Simulation summary

beta-silicon nitride, C_{N}, charge 0, spin 1/2, on the N site with 3 Si at a mean 1.73 Å, about C3h symmetry, nucleus: N with 3 Si at 1.73 Å, 5.79 Å from the atom with the most spin, mean of 2 alike
functional: hybrid DFT (HSE06)
smallest-magnitude principal value of the ¹⁴N hyperfine tensor: 0.10 MHz
¹⁴N principal hyperfine coupling constant (middle by magnitude): 0.10 MHz
A(¹⁴N) principal value (largest in magnitude): 0.69 MHz
core spin-polarisation contribution to the ¹⁴N Fermi contact term: -0.16 MHz

sinoite (disilicon dinitride oxide), C_{N}-V_{N} associate, charge -1, spin 1/2, about C1 symmetry, nucleus: N with 3 Si at 1.70 to 1.75 Å, 1.75 Å from the atom with the most spin
functional: hybrid DFT (HSE06)
smallest-magnitude principal value of the ¹⁴N hyperfine tensor: 23.4 MHz
¹⁴N principal hyperfine coupling constant (middle by magnitude): 23.9 MHz
A(¹⁴N) principal value (largest in magnitude): 30.6 MHz
core spin-polarisation contribution to the ¹⁴N Fermi contact term: -1.56 MHz

AlN (aluminum nitride), P_{N}, charge +1, spin 1/2, about C3v symmetry, nucleus: N with 4 Al at 1.88 to 1.91 Å, 3.15 Å from the atom with the most spin, mean of 3 alike
functional: hybrid DFT (HSE06)
smallest-magnitude principal value of the ¹⁴N hyperfine tensor: 1.78 MHz
¹⁴N principal hyperfine coupling constant (middle by magnitude): 1.83 MHz
A(¹⁴N) principal value (largest in magnitude): 9.01 MHz
core spin-polarisation contribution to the ¹⁴N Fermi contact term: -2.30 MHz

GaN (gallium nitride), O_{N}-V_{Ga} associate, charge +1, spin 3/2, about Cs symmetry, nucleus: N with 3 Ga at 1.93 to 1.94 Å, with the most spin, mean of 3 alike
functional: hybrid DFT (HSE06)
remark: a state with opposed spins is lower; the ground state is unsure
smallest-magnitude principal value of the ¹⁴N hyperfine tensor: -1.82 MHz
¹⁴N principal hyperfine coupling constant (middle by magnitude): -1.88 MHz
A(¹⁴N) principal value (largest in magnitude): 37.4 MHz
core spin-polarisation contribution to the ¹⁴N Fermi contact term: -13.3 MHz